r2SCAN+rVV10 predicts that a 5-layer stack of WS2 in AbA CaC AbA BcB CbC stacking (stacking listed bottom to top, anions in uppercase) has an interlayer distance between the facing atomic planes of layers 1 and 2 from the bottom of 3.130 Å, an interlayer distance between the facing atomic planes of layers 2 and 3 from the bottom of 3.120 Å, an interlayer distance between the facing atomic planes of layers 3 and 4 from the bottom of 3.119 Å and an interlayer distance between the facing atomic planes of layers 4 and 5 from the bottom of 3.136 Å.

LDA predicts that a 4-layer MoS$_2$ slab with the stacking sequence AbA BcB CbC AcA (stacking listed bottom to top, anions in uppercase) (remark: not checked against measurements) has an interlayer distance between the facing atomic planes of layers 1 and 2 from the bottom of 2.893 Å, an interlayer distance between the facing atomic planes of layers 2 and 3 from the bottom of 2.929 Å and an interlayer distance between the facing atomic planes of layers 3 and 4 from the bottom of 2.893 Å.